InGaZnO4 (space group P2/m), Sn on Ga's site next to a vacancy of Zn, Ga and Zn ordered in rows, charge 0, spin 1/2, about C1 symmetry, nucleus: Sn with 5 O at 1.95 to 2.05 Å, part of the defect, 4.84 Å from the atom with the most spin by HSE (remark: this charge is never the stable one; the isotropic part lacks core polarization) => isotropic ¹¹⁹Sn hyperfine coupling a 5.09 MHz, axial ¹¹⁹Sn hyperfine coupling b (A∥ = a + 2b) -0.29 MHz